DFT results

Calculations on a neutral Hf-on-Sc antisite in ScHfZr2N4 (P2/m) (32-atom cell) with BEEF-vdW yield a density of states N(E) averaged over approximately E_F ± 0.4 eV of 0.294 states/eV per atom.
With DFT-LDA, we obtain for NbCo5 (F-43m) a density of states N(E) averaged over approximately E_F ± 0.4 eV of 1.508 states/eV per atom, a DOS spin polarization near E_F of -57.55 % and a largest local magnetic moment (spin contribution) of 1.517 Bohr magnetons.